r²SCAN+rVV10 run on Na2AgCaBr5 in Cmc2_1, no. 36 finished: average QTAIM charge of Na = 0.89 e, average QTAIM charge of Ag = 0.47 e, average QTAIM charge of Ca = 1.55 e, average QTAIM charge of Br = -0.76 e
r²SCAN run on Sc3ZrSn2N2 in P3m1 finished: average QTAIM charge of Sc = 1.59 e, average QTAIM charge of Zr = 1.45 e, average QTAIM charge of Sn = -1.09 e, average QTAIM charge of N = -2.02 e
r²SCAN run on KHg(SCN)3 in P21/m finished: average QTAIM charge of K = 0.90 e, average QTAIM charge of Hg = 0.62 e, average QTAIM charge of C = 0.60 e, average QTAIM charge of N = -1.33 e, average QTAIM charge of S = 0.23 e
r²SCAN run on Ni3Cu4Au2 in C2/m, no. 12 finished: average QTAIM charge of Ni = 0.12 e, average QTAIM charge of Cu = 0.19 e, average QTAIM charge of Au = -0.56 e
r²SCAN run on NdCo2In in Pmma, no. 51 finished: average QTAIM charge of Nd = 1.34 e, average QTAIM charge of Co = -0.36 e, average QTAIM charge of In = -0.63 e
r²SCAN run on YbPS3 in P2_1/c, no. 14 finished: average QTAIM charge of Yb = 1.59 e, average QTAIM charge of P = 1.25 e, average QTAIM charge of S = -0.95 e
r²SCAN run on CeZnGeH in P3m1, no. 156 finished: average QTAIM charge of Ce = 1.58 e, average QTAIM charge of Zn = 0.12 e, average QTAIM charge of Ge = -1.15 e, average QTAIM charge of H = -0.55 e
r²SCAN run on K2In2GeO6 in C2/m, no. 12 finished: average QTAIM charge of K = 0.85 e, average QTAIM charge of In = 1.90 e, average QTAIM charge of Ge = 2.44 e, average QTAIM charge of O = -1.32 e
r²SCAN run on LiAcPt2Ge2 in P-3m1 finished: average QTAIM charge of Li = 0.87 e, average QTAIM charge of Ac = 1.81 e, average QTAIM charge of Pt = -1.38 e, average QTAIM charge of Ge = 0.04 e
r²SCAN run on ScIrSi2 in Pnma finished: average QTAIM charge of Sc = 1.57 e, average QTAIM charge of Ir = -1.87 e, average QTAIM charge of Si = 0.15 e
r²SCAN run on Y4Ni3Pd in Pm, no. 6 finished: average QTAIM charge of Y = 1.53 e, average QTAIM charge of Ni = -1.47 e, average QTAIM charge of Pd = -1.71 e
r²SCAN+rVV10 run on C14H15N3 in P-1, no. 2 finished: average QTAIM charge of C = 0.23 e, average QTAIM charge of H = 0.04 e, average QTAIM charge of N = -1.26 e
r²SCAN+U run on Cs2Cu3VF12 in Cm finished: average QTAIM charge of Cs = 0.95 e, average QTAIM charge of Cu = 1.45 e, average QTAIM charge of V = 2.44 e, average QTAIM charge of F = -0.72 e
r²SCAN+U run on 1T-Li2MnO2 finished: average QTAIM charge of Li = 0.87 e, average QTAIM charge of Mn = 1.44 e, average QTAIM charge of O = -1.59 e
r²SCAN run on CaMn6AlGe5 in Cm, no. 8 finished: average QTAIM charge of Ca = 1.33 e, average QTAIM charge of Mn = 0.30 e, average QTAIM charge of Al = 0.75 e, average QTAIM charge of Ge = -0.78 e
r²SCAN run on Ce2S3F in Ibam, no. 72 finished: average QTAIM charge of Ce = 2.07 e, average QTAIM charge of S = -1.11 e, average QTAIM charge of F = -0.79 e
r²SCAN run on Ba6Er2Ga4O15 in P2/c, no. 13 finished: average QTAIM charge of Ba = 1.57 e, average QTAIM charge of Er = 2.18 e, average QTAIM charge of Ga = 1.85 e, average QTAIM charge of O = -1.41 e
r²SCAN run on Re3N in P-6m2, no. 187 finished: average QTAIM charge of Re = 0.44 e, average QTAIM charge of N = -1.33 e
r²SCAN run on Rb4CePa3O12 in Im-3m, no. 229 finished: average QTAIM charge of Rb = 0.84 e, average QTAIM charge of Ce = 2.38 e, average QTAIM charge of Pa = 2.95 e, average QTAIM charge of O = -1.22 e
r²SCAN+rVV10 run on MoTe2Se2Br in P-1 finished: average QTAIM charge of Mo = 0.98 e, average QTAIM charge of Te = 0.23 e, average QTAIM charge of Se = -0.46 e, average QTAIM charge of Br = -0.53 e
r²SCAN run on triplite-type Cd2(PO4)F finished: average QTAIM charge of Cd = 1.46 e, average QTAIM charge of P = 3.87 e, average QTAIM charge of O = -1.50 e, average QTAIM charge of F = -0.78 e
r²SCAN+rVV10 run on Tl2SrCuBr5 in Cmc2_1, no. 36 finished: average QTAIM charge of Tl = 0.69 e, average QTAIM charge of Sr = 1.57 e, average QTAIM charge of Cu = 0.51 e, average QTAIM charge of Br = -0.69 e
r²SCAN run on Hf2RuPdSb2 in I-42d, no. 122 finished: average QTAIM charge of Hf = 1.66 e, average QTAIM charge of Ru = -1.35 e, average QTAIM charge of Pd = -1.26 e, average QTAIM charge of Sb = -0.36 e
r²SCAN run on YSc2MgCu4 in R-3m finished: average QTAIM charge of Y = 1.56 e, average QTAIM charge of Sc = 1.47 e, average QTAIM charge of Mg = 1.54 e, average QTAIM charge of Cu = -1.51 e
r²SCAN run on Sr3Ni4As4 in Immm, no. 71 finished: average QTAIM charge of Sr = 1.38 e, average QTAIM charge of Ni = -0.17 e, average QTAIM charge of As = -0.87 e
r²SCAN run on Y3Cu6Sn5 in Immm, no. 71 finished: average QTAIM charge of Y = 1.64 e, average QTAIM charge of Cu = -0.37 e, average QTAIM charge of Sn = -0.54 e
r²SCAN run on Li2AgSn in Fm-3m, no. 225 finished: average QTAIM charge of Li = 0.85 e, average QTAIM charge of Ag = -0.71 e, average QTAIM charge of Sn = -0.98 e
r²SCAN run on Fe3Co3Ge2 in Pmmm, no. 47 finished: average QTAIM charge of Fe = 0.24 e, average QTAIM charge of Co = -0.19 e, average QTAIM charge of Ge = -0.08 e
r²SCAN run on Sc5Ni4In in P4/mmm, no. 123 finished: average QTAIM charge of Sc = 1.46 e, average QTAIM charge of Ni = -1.55 e, average QTAIM charge of In = -1.12 e
r²SCAN run on SrCuZnGe2 in I-4m2, no. 119 finished: average QTAIM charge of Sr = 1.37 e, average QTAIM charge of Cu = -0.12 e, average QTAIM charge of Zn = 0.17 e, average QTAIM charge of Ge = -0.71 e
r²SCAN+rVV10 run on BaP in C2/m, no. 12 finished: average QTAIM charge of Ba = 1.26 e, average QTAIM charge of P = -1.26 e
r²SCAN run on Hf2FeRh in P4/mmm, no. 123 finished: average QTAIM charge of Hf = 1.42 e, average QTAIM charge of Fe = -1.25 e, average QTAIM charge of Rh = -1.59 e